Calculated properties

Within DFT-r2SCAN, an O atom (bonded to 1 In, 1 Ga and 2 Zn; 3.27 Å from the defect) at interstitial H (charge -1; as H on metal; nearest metals In at 1.9 Å, In at 1.9 Å, Ga at 2.8 Å, Ga at 2.8 Å and Zn at 3.2 Å) in amorphous InGaZnO4 (remark: not checked against measurements; a learned potential made the glass; usually not the lowest form at this charge; includes a lasting rearrangement of the glass; without the cell's charged background, about 0.2 eV higher per unit of positive charge; with the core hole its sign may differ) is found to have an initial-state O 1s core-level shift (CLS) from the mean O binding energy in the defect-free film of -0.27 eV and a defect-induced initial-state shift in the O 1s binding energy of the same atom of -0.18 eV.